Calculated properties

Br6 Mg1 Pd1 [#146]
functional: vdW-DF-cx
mass density: 4.62 g/cm3

Ga2 H7 Na1 [#148]
functional: r2SCAN
mass density: 1.76 g/cm3
cohesive energy (E_coh): 2.36 eV/atom

Cr1 Rh2 Sn1 [#225]
functional: r2SCAN
mass density: 10.24 g/cm3
energy relative to competing phases: 31 meV atom⁻¹
cohesive energy (E_coh): 4.79 eV/atom
electronic density of states at the Fermi level N(E_F): 0.55 per eV per atom

Cu3 Te2 [#166]
functional: rev-vdW-DF2
mass density: 7.48 g/cm3
energy relative to competing phases: 19 meV atom⁻¹
electronic density of states at the Fermi level N(E_F): 0.49 per eV per atom

NaLaO2 [Pnma]
functional: r2SCAN
mass density: 5.11 g/cm3
energy relative to competing phases: 31 meV atom⁻¹
cohesive energy (E_coh): 5.53 eV/atom

Ga1 In1 Te4 Tl2 [#121]
functional: r2SCAN
mass density: 6.94 g/cm3
energy relative to competing phases: 2 meV atom⁻¹

Gd1 Li3 Sb2 [#164]
functional: PBE
mass density: 5.38 g/cm3
energy relative to competing phases: -30 meV atom⁻¹
cohesive energy (E_coh): 3.17 eV/atom

KBaBiSnTe5 [Cmc21]
functional: r2SCAN+rVV10
mass density: 5.67 g/cm3
cohesive energy (E_coh): 3.26 eV/atom
electronic density of states at the Fermi level N(E_F): 0.01 per eV per atom

O2 Os1 [#14]
functional: PBEsol
mass density: 11.93 g/cm3
electronic density of states at the Fermi level N(E_F): 0.50 per eV per atom
lab value: O2 Os1 (rutile, P42/mnm): density = 11.4 g/cm³

Li3 Ni2 O6 Os1 [#12]
functional: r2SCAN
mass density: 6.47 g/cm3
energy relative to competing phases: -7 meV atom⁻¹
cohesive energy (E_coh): 4.86 eV/atom

LaNi3RuB4 [P-1]
functional: PBE
mass density: 7.31 g/cm3
energy relative to competing phases: 54 meV atom⁻¹
cohesive energy (E_coh): 6.00 eV/atom
electronic density of states at the Fermi level N(E_F): 0.49 per eV per atom

BeCrVO4 [Pnma]
functional: r2SCAN
mass density: 4.54 g/cm3
energy relative to competing phases: 9 meV atom⁻¹
cohesive energy (E_coh): 5.99 eV/atom

Ge1 Mn1 Zr1 [#62]
functional: PBE
mass density: 7.28 g/cm3
energy relative to competing phases: -37 meV atom⁻¹
cohesive energy (E_coh): 5.19 eV/atom
electronic density of states at the Fermi level N(E_F): 0.36 per eV per atom

Cu1 S4 V2 [#216]
functional: PBEsol
mass density: 4.37 g/cm3
electronic density of states at the Fermi level N(E_F): 0.44 per eV per atom
lab value: Cu1 S4 V2 (spinel, Fd-3m): density = 4.12 g/cm³ (X-ray density)

EuIrSi [I41md]
functional: r2SCAN
mass density: 9.86 g/cm3
energy relative to competing phases: 66 meV atom⁻¹
cohesive energy (E_coh): 5.49 eV/atom
electronic density of states at the Fermi level N(E_F): 1.17 per eV per atom

Ti2SnB [P63/mmc]
functional: r2SCAN
mass density: 5.85 g/cm3
energy relative to competing phases: 125 meV atom⁻¹
cohesive energy (E_coh): 5.26 eV/atom
electronic density of states at the Fermi level N(E_F): 0.34 per eV per atom